At the DFT-r2SCAN level, substitutional In on the C site in 3C-silicon carbide (charge state +1, 2 unpaired electrons) (remark: rough, as its electronic state depends on the k-points) shows a distance from In to Si (the nearest Si) of 2.27 Å, a stretching force constant between In and Si (the nearest Si) of 16.9 eV/Å², a distance from In to Si (the 2nd to 4th nearest Si) of 2.33 Å and a stretching force constant between In and Si (the 2nd to 4th nearest Si) of 11.4 eV/Å².